First-principles data

crystal & symmetry & case & functional & remark & result \\
\hline
Au$_3$In & Pmmn, no. 59 & at 3 GPa & PET-OMAD-S (machine-learned potential) & without LO-TO splitting & highest zone-center phonon 166 cm-1 \\
KNa2Au3BiSb & R3m & - & GGA-PBEsol & - & formation energy -0.34 eV/atom \\